| formula | space group | functional | remark | energy of formation [eV/atom] |
|---|---|---|---|---|
| Ga4NP2As | #121 | DFT (r2SCAN) | - | -0.43 |
| TaFeAuAl | #216 | DFT-LDA | not the ground state | -0.10 |
| HgPb2Sn2Te5 | #44 | AM05 | doubtful: it includes the strain energy of another functional's geometry | -0.25 |
| CuTiP2 | P4/nmm | DFT-LDA | - | -0.71 |
| AgNb2B6 | #191 | DFT-LDA | - | -0.25 |
| ordered Hf0.5Ti0.5Ru | #123 | DFT (PBEsol) | - | -0.72 |
| Hf2SnGeO8 | Cmmm | DFT (PBEsol) | - | -2.67 |
| TaRh2 | #65 | RPA@r2SCAN | - | -0.60 |
| Mn2Co3Tl | #65 | rev-vdW-DF2 | doubtful: it includes the strain energy of another functional's geometry | 0.31 |
| Fe9ZnCd2 | #65 | hybrid DFT (HSE06) | doubtful: it includes the strain energy of another functional's geometry | 0.36 |
| ordered Ba0.5Sr0.5PtAs | #164 | hybrid DFT (HSE06) | - | -1.13 |
| β-CuAlO2 | - | DFT (PBEsol) | - | -1.90 |
| TiV2CN2 | #107 | r2SCAN+SOC | - | -1.24 |
| FrRbTiCl6 | F-43m | DFT (PBEsol) | - | -1.89 |
| tetragonal LaSeF | - | RPA@r2SCAN | - | -3.20 |
| K2BaSrSb2 | P-4m2 | DFT (PBEsol) | - | -0.74 |
| IrPtRu2Ni4Si4 | I4mm | rev-vdW-DF2 | - | -0.48 |
| MgLu2IrO6 | #148 | DFT (r2SCAN) | - | -2.67 |
| Tl7InS4 | P3m1 | DFT (PBEsol) | doubtful: it relaxed to a cell whose proportions differ from the given one's by over 8% | -0.31 |
| Cs2SeF2Br2Cl2 | Fmmm | DFT-LDA | - | -1.70 |
| MoPt2Ni | #123 | DFT-LDA | doubtful | -0.10 |
| ordered Cd0.75Zn0.25S0.25Te0.75 | #38 | DFT-LDA | - | -0.40 |
| Ta3Cu | P4/mmm | RPA@r2SCAN | - | 0.09 |
| Nb2Pd2LiAg | #38 | DFT (r2SCAN) | - | 0.04 |